Computed values

Crystal  Space group  Functional  Result
K3InCl6  P21/c  r2SCAN+rVV10  average Bader charge of K 0.87 e; average Bader charge of In 1.75 e; average Bader charge of Cl -0.73 e
Zr3Ir2PdZnGa2  Amm2, no. 38  DFT-r2SCAN  average Bader charge of Zr 1.70 e; average Bader charge of Ir -1.93 e; average Bader charge of Pd -1.15 e; average Bader charge of Zn -0.08 e; average Bader charge of Ga 0.00 e
Y2Co3P4  P-4m2, no. 115  DFT-r2SCAN  average Bader charge of Y 1.75 e; average Bader charge of Co -0.07 e; average Bader charge of P -0.82 e
Ba5SrZn6  Cmmm  DFT-r2SCAN  average Bader charge of Ba 1.04 e; average Bader charge of Sr 1.25 e; average Bader charge of Zn -1.07 e